Calculations on zinc-blende TiC in F-43m with PET-OMAD-S (machine-learned potential) (remark: without LO-TO splitting) yield a highest-frequency Γ mode without LO–TO splitting of 570 cm⁻¹. With PET-OMat-S (machine-learned potential), we obtain for tetragonal ZnGe$_4$S$_5$ in I4/mmm (remark: without LO-TO splitting) a highest-frequency Γ mode without LO–TO splitting of 289 cm⁻¹.